First-principles data

r2SCAN-D4/SMD//B3LYP-D4 with no outer waters gives the aqueous conversion of [As(H2PO4)2(OH)4]⁻ (octahedral, singlet, ligand bound by 2 phosphoryl O, protonated at phosphoryl O ×4) to [As(HPO4)(H2PO4)(OH)3]⁻ (trigonal bipyramidal, singlet, ligand bound by 2 phosphoryl O, protonated at phosphoryl O ×3) (balanced by liquid water; ligand, in any protonation state: phosphate) (remark: not checked against measurements) a ΔG°(25 °C) of 21.8 kJ mol⁻¹.

PBE0-D3(BJ) on r2SCAN+rVV10 geometries gives the reaction Zn-O + CH3OH → Zn-OCH3 + H-O of one molecule with one Zn-O bond in amorphous InGaZnO4 (lowest found in a search over such bonds) (remark: barely checked against measurements; a learned potential made the glass; probably about 0.2 eV too low, to judge by coupled cluster on molecules; the search is unsure in glasses with a metal; the molecule may have easier ways to react; a higher saddle may lie on the way) a transition state energy E<sub>TS</sub> (referenced to the free gas and pristine glass) of 0.95 eV.

r2SCAN+rVV10//rev-vdW-DF2 gives CH<sub>3</sub>CHOH* on C<sub>2</sub>H<sub>5</sub>-precovered Ru(0001), 4.9 C<sub>2</sub>H<sub>5</sub> nm⁻² (surface cell area 1.02 nm²) (remark: the same calculation in rev-vdW-DF2 missed its lab check on clean surfaces; the layer has a lower arrangement that the search missed; the search may have missed a lower arrangement of the layer) a reaction energy to form it from the gases CH<sub>4</sub>, H<sub>2</sub>O and H<sub>2</sub> of 1.79 eV and a change in adsorption energy relative to the clean surface (positive = weaker binding) of 0.55 eV.

DD-PBE0 on HSE06 geometries predicts that the Sn<sub>Si</sub>–Al<sub>Si</sub> pair in α-quartz SiO<sub>2</sub> (charge state 0, total spin 1/2, approximate point group C1) (remark: HSE06, which gave the structure, may spread the hole too far) has a N↑ − N↓ summed over all Al atoms of -0.01 electrons, a N↑ − N↓ summed over all O atoms of 1.02 electrons, a N↑ − N↓ summed over all Si atoms of 0.00 electrons and a N↑ − N↓ summed over all Sn atoms of -0.01 electrons.

PBEsol on HSE06 geometries gives Al on Si's site next to Au on Si's site in diamond cubic Si in Fd-3m (charge 0, spin 1, about C3v symmetry, nucleus: Si with 4 Si at 2.35 to 2.36 Å, 5.94 Å from the atom with the most spin, mean of 6 alike) (remark: the ground state is unsure) a net spin within the atom's Voronoi cell of 0.030 electrons.

hybrid DFT (HSE06) gives extra Ga atom at an interstitial site near the amorphous Al<sub>2</sub>O<sub>3</sub>/amorphous InGa<sub>3</sub>Zn<sub>2</sub>O<sub>8</sub> interface (5.2 Å inside a-Al<sub>2</sub>O<sub>3</sub> from interface 2, O coordination number 4 (q = +3) and 1 (q = +1)) (remark: one site in one model) a total spin moment in charge state +2 of 1 μB, a length of the shortest bond formed by the Ga atom, with O, charge state +2 of 1.904 Å, an atomic charge of Ga in the intrinsic atomic orbital basis, charge state +2 of 0.83 e and a Hirshfeld spin moment of the Ga atom carrying the most spin, charge state +2 of 0.49 μB.

r2SCAN+rVV10 gives Zr(NMe2)4 adsorbed on clean Ti(0001) (molecular adsorption, coverage 0.84 nm⁻²) (remark: this method missed its lab check; may include a change of the slab's magnetic state; the slab's magnetism is unchecked; the slab's magnetism is probably much exaggerated; at best metastable, as a reacted form is lower in r2SCAN+rVV10) an energy of adsorption, negative when adsorption is favorable of -3.41 eV.

DFT (r2SCAN) gives an N dangling bond (backed by three Ga) near the interface of Al2SiO5 on GaN(0001) (1.1 Å into the GaN from interface 2, the N face, (000-1), of GaN against Al2SiO5, total charge 0, reaction: N-H + H′2 → N-H′ + HH′) (remark: one path at one site in one model; only H's modes are counted; not checked against measurements) a zero-point vibrational energy (ZPVE) correction to the forward barrier height, with H of -0.110 eV, a change in forward barrier height due to zero-point energy, deuterated of -0.078 eV, a zero-point correction to the reverse barrier with hydrogen of -0.110 eV, a ZPE correction to the reverse activation energy (D) of -0.078 eV, a ZPE correction to the reaction energy (H) of 0.000 eV and a difference in zero-point energy between products and reactants, with deuterium of 0.000 eV.

harmonic transition-state theory on RPBE//rev-vdW-DF2 gives SiH<sub>2</sub>I<sub>2</sub>* → SiHI<sub>2</sub>* + H* on the Si-terminated Mo<sub>3</sub>Si(110) surface with 3.7 N(CH<sub>3</sub>)<sub>2</sub>/nm² preadsorbed (surface cell area 1.35 nm²) (remark: the layer rearranges into a higher form than its reference, and a lower one may exist; the search may have missed a lower arrangement of the layer; any barrier to entering the layer is left out) a log10 of the unblocked reaction probability per gas-surface encounter at 300 °C (no blocking by the layer) of -11.6.

DFT (r2SCAN) predicts that a Zn atom (bonded to 4 O; 2.53 Å from the defect) (the lower in coupling of 2 such) at an O vacancy holding two H (charge +2; as one H on metal and a hydroxyl; the missing O was bonded to 1 Ga and 2 Zn; nearest metals Ga at 1.7 Å, Zn at 2.1 Å, Zn at 2.1 Å, Zn at 2.9 Å and Zn at 3.8 Å) in amorphous Ga-Zn oxide (Ga:Zn = 1:1) (remark: such values missed their lab check; a learned potential made the glass) has a zinc-67 quadrupolar coupling C_Q of -29.1 MHz and an EFG tensor asymmetry of 0.43.

DFT (r2SCAN) gives an O atom (bonded to 4 In; 3.65 Å from the defect) at an O vacancy holding one H (charge +1; as H on metal; the missing O was bonded to 1 In and 2 Zn; nearest metals Zn at 1.9 Å, In at 1.9 Å, Zn at 2.4 Å, In at 3.4 Å and In at 3.5 Å) in a-In-Zn-O (cation ratio In:Zn = 2:1) (remark: such values missed their lab check; a learned potential made the glass) a ¹⁷O QCC (C_Q) of 2.19 MHz and an EFG tensor asymmetry of 0.52.

PBEsol ΔSCF on HSE06 geometries gives an O atom (bonded to 2 Si at 1.62 Å with an angle of 128°; 2.5 Å from the defect's centre; 3.6 Å into the amorphous SiO2 from the interface) at interstitial H (charge 0; spin moment 1 μB; 1.8 Å into the amorphous SiO2 from the interface) in a stack of SiO<sub>2</sub>/strained-Si<sub>0.5</sub>Ge<sub>0.5</sub>(001) (in-plane lattice constant of Si) (remark: atoms' shifts narrowly missed their lab check; one small model of the interface; the alloy is an ordered stand-in) an O 1s core-level shift in the initial-state approximation, with respect to the same atom in the absence of the defect of -0.22 eV and a final-state relaxation contribution to the O 1s BE shift vs. the same atom with no defect of 0.25 eV.

PBEsol on HSE06 geometries predicts that the O<sub>i</sub>–Nb<sub>Zr</sub> pair in monoclinic ZrO<sub>2</sub> (charge 0, spin 1/2, about C1 symmetry, nucleus: Zr with 7 O at 2.06 to 2.30 Å, 3.13 Å from the atom with the most spin) (remark: this charge is never the stable one; the sign means little, as η is near 1) has a ⁹¹Zr nuclear quadrupole coupling constant (NQCC) of 21.4 MHz.

PBEsol at r2SCAN's lattice predicts that the V<sub>Se</sub>–N<sub>Se</sub> pair in ZnSe (charge -1, Cs symmetry, local vibrational mode: the 2nd highest of 4) (remark: the structure may be metastable in r2SCAN) has a harmonic vibrational frequency (64-site supercell, single k-point) of 519 cm-1.

rev-vdW-DF2 gives an ordered monolayer of the alkyne C8H6 (R-C≡CH → RCC* + ½ H2, R = phenyl) on clean RuAl(110) surface (grafting density 3.19 molecules/nm², 2 per simulation cell) (remark: this kind of calculation missed its lab check; r2SCAN+rVV10's magnetism here may be an artefact) a height of the monolayer's topmost atom above that of the uncoated surface, excluding hydrogen atoms of 5.6 Å.

PBEsol on HSE06 geometries predicts that the point defect Pt<sub>Al</sub> in AlN (charge +2, spin 1/2, about Cs symmetry, nucleus: Pt with 4 N at 1.97 to 2.03 Å, part of the defect and with the most spin) (remark: transition-metal guests' couplings missed their lab check; the orbital term is left out, and may be large) has an axial hyperfine parameter b for platinum-195 (defined by A∥ = a + 2b) of 258 MHz.